{"formula": "InGaAlN3", "sg": "P3m1", "case": "(0001) biaxial strain, ε = -2.4%", "xc": "PBE", "volume per atom [Å^3/atom]": 12}